Simulation summary

- Ca5MgCl12 (space group C2/m, #12): r2SCAN+rVV10 ⟨q_Bader⟩(Ca) 1.59 e, ⟨q_Bader⟩(Mg) 1.75 e, ⟨q_Bader⟩(Cl) -0.81 e
- Rb2Mg3S4 (space group Ibam): r2SCAN+rVV10 ⟨q_Bader⟩(Rb) 0.83 e, ⟨q_Bader⟩(Mg) 1.66 e, ⟨q_Bader⟩(S) -1.66 e
- Ca3Ag2Zn9 (space group Immm): r2SCAN ⟨q_Bader⟩(Ca) 1.37 e, ⟨q_Bader⟩(Ag) -0.55 e, ⟨q_Bader⟩(Zn) -0.33 e
- Co6Al5Si (space group Cmmm, #65): r2SCAN ⟨q_Bader⟩(Co) -1.74 e, ⟨q_Bader⟩(Al) 2.06 e, ⟨q_Bader⟩(Si) 0.11 e
- La3AgFe4O12 (space group Pm, #6): r2SCAN+U ⟨q_Bader⟩(Ag) 0.70 e, ⟨q_Bader⟩(La) 2.17 e, ⟨q_Bader⟩(Fe) 1.93 e, ⟨q_Bader⟩(O) -1.24 e
- La3Pd2In3 (space group P-62m, #189): r2SCAN ⟨q_Bader⟩(La) 1.40 e, ⟨q_Bader⟩(Pd) -1.25 e, ⟨q_Bader⟩(In) -0.57 e
- AgCd2GaSe2S2 (space group Pm): r2SCAN+rVV10 ⟨q_Bader⟩(Ag) 0.37 e, ⟨q_Bader⟩(Cd) 0.87 e, ⟨q_Bader⟩(Ga) 1.17 e, ⟨q_Bader⟩(Se) -0.74 e, ⟨q_Bader⟩(S) -0.89 e
- Y2Rh4Sn3 (space group Cmce, #64): r2SCAN ⟨q_Bader⟩(Y) 1.72 e, ⟨q_Bader⟩(Rh) -1.04 e, ⟨q_Bader⟩(Sn) 0.23 e
- NaOH (space group Pbcm): r2SCAN ⟨q_Bader⟩(Na) 0.87 e, ⟨q_Bader⟩(O) -1.38 e, ⟨q_Bader⟩(H) 0.51 e
- SrCrSeO6 (space group C2): r2SCAN ⟨q_Bader⟩(Sr) 1.72 e, ⟨q_Bader⟩(Cr) 2.06 e, ⟨q_Bader⟩(Se) 2.88 e, ⟨q_Bader⟩(O) -1.11 e
- Rb3Sc3TiS8 (space group R-3m, #166): r2SCAN+rVV10 ⟨q_Bader⟩(Rb) 0.81 e, ⟨q_Bader⟩(Sc) 1.88 e, ⟨q_Bader⟩(Ti) 1.92 e, ⟨q_Bader⟩(S) -1.25 e
- Hf3TiZn12 (space group P4/mmm): r2SCAN ⟨q_Bader⟩(Hf) 1.37 e, ⟨q_Bader⟩(Ti) 1.24 e, ⟨q_Bader⟩(Zn) -0.44 e
- HfTi2Ni2 (space group P4/mbm, #127): r2SCAN ⟨q_Bader⟩(Hf) 0.68 e, ⟨q_Bader⟩(Ti) 1.23 e, ⟨q_Bader⟩(Ni) -1.57 e
- Sc4Mg2Zr (space group Cmmm, #65): r2SCAN ⟨q_Bader⟩(Sc) 0.50 e, ⟨q_Bader⟩(Mg) -0.36 e, ⟨q_Bader⟩(Zr) -1.27 e
- yttrium monoxide (space group Pmmn, #59): r2SCAN ⟨q_Bader⟩(Y) 1.58 e, ⟨q_Bader⟩(O) -1.53 e
- Fe3Ni6Ge (space group P21/m): r2SCAN ⟨q_Bader⟩(Fe) 0.38 e, ⟨q_Bader⟩(Ni) -0.21 e, ⟨q_Bader⟩(Ge) 0.11 e
- Y6AuTe3S2 (space group C2/m, #12): r2SCAN+rVV10 ⟨q_Bader⟩(Y) 1.72 e, ⟨q_Bader⟩(Au) -2.58 e, ⟨q_Bader⟩(Te) -1.47 e, ⟨q_Bader⟩(S) -1.68 e
- Ba4Ge2Te5Se3 (space group P1, #1): r2SCAN+rVV10 ⟨q_Bader⟩(Ba) 1.45 e, ⟨q_Bader⟩(Ge) 0.66 e, ⟨q_Bader⟩(Te) -0.83 e, ⟨q_Bader⟩(Se) -0.99 e
- TlTm(SO4)2 (space group C2/m, #12): r2SCAN ⟨q_Bader⟩(Tl) 0.90 e, ⟨q_Bader⟩(Tm) 2.35 e, ⟨q_Bader⟩(S) 4.12 e, ⟨q_Bader⟩(O) -1.44 e
- FeSnRuO6 (space group P42nm): r2SCAN+U ⟨q_Bader⟩(Fe) 1.99 e, ⟨q_Bader⟩(Sn) 2.61 e, ⟨q_Bader⟩(Ru) 2.21 e, ⟨q_Bader⟩(O) -1.13 e
- C18H8F16I2N4 (space group P-1, #2): r2SCAN+rVV10 ⟨q_Bader⟩(C) 0.72 e, ⟨q_Bader⟩(H) 0.10 e, ⟨q_Bader⟩(N) -0.89 e, ⟨q_Bader⟩(I) 0.23 e, ⟨q_Bader⟩(F) -0.66 e
- BaNiCr2O8 (space group R-3): r2SCAN+U ⟨q_Bader⟩(Ba) 1.69 e, ⟨q_Bader⟩(Ni) 1.46 e, ⟨q_Bader⟩(Cr) 2.17 e, ⟨q_Bader⟩(O) -0.94 e
- Ba3Sr2 (space group R-3m): r2SCAN ⟨q_Bader⟩(Ba) 0.23 e, ⟨q_Bader⟩(Sr) -0.33 e
- CuNb2Se4S2 (space group C2/m, #12): r2SCAN+rVV10 ⟨q_Bader⟩(Cu) 0.48 e, ⟨q_Bader⟩(Nb) 1.73 e, ⟨q_Bader⟩(Se) -0.60 e, ⟨q_Bader⟩(S) -0.76 e
- SrPtO3 (space group Pnma, #62): r2SCAN ⟨q_Bader⟩(Sr) 1.63 e, ⟨q_Bader⟩(Pt) 1.56 e, ⟨q_Bader⟩(O) -1.06 e
- ZnN6O14 (space group Fdd2, #43): r2SCAN+rVV10 ⟨q_Bader⟩(Zn) 1.42 e, ⟨q_Bader⟩(N) 0.91 e, ⟨q_Bader⟩(O) -0.49 e
- BaGdCo2O5 (space group P4/mmm, #123): r2SCAN+U ⟨q_Bader⟩(Ba) 1.57 e, ⟨q_Bader⟩(Gd) 2.16 e, ⟨q_Bader⟩(Co) 1.38 e, ⟨q_Bader⟩(O) -1.30 e
- Y6Fe2Ga (space group Immm, #71): r2SCAN ⟨q_Bader⟩(Y) 1.04 e, ⟨q_Bader⟩(Fe) -1.94 e, ⟨q_Bader⟩(Ga) -2.39 e
- MgHfNi2 (space group Fm-3m, #225): r2SCAN ⟨q_Bader⟩(Mg) 1.57 e, ⟨q_Bader⟩(Hf) 1.41 e, ⟨q_Bader⟩(Ni) -1.49 e
- YNiAu (space group C2/m, #12): r2SCAN ⟨q_Bader⟩(Y) 1.72 e, ⟨q_Bader⟩(Ni) -0.64 e, ⟨q_Bader⟩(Au) -1.08 e
- ScMg2Ir2 (space group Cmmm, #65): r2SCAN ⟨q_Bader⟩(Sc) 1.62 e, ⟨q_Bader⟩(Mg) 1.36 e, ⟨q_Bader⟩(Ir) -2.17 e
- V2Ru5Ge (space group Pbam, #55): r2SCAN ⟨q_Bader⟩(V) 1.21 e, ⟨q_Bader⟩(Ru) -0.52 e, ⟨q_Bader⟩(Ge) 0.18 e